First-principles data

Zn3Be2S4Se (space group I-4m2) by HSE06 -> calculated lowest direct band-gap energy E_dir 3.925 eV
CdZnPbO₄ (space group P2/m, monoclinic) by HSE06 -> calculated lowest direct band-gap energy E_dir 1.393 eV, median energy of optical transitions 7.606 eV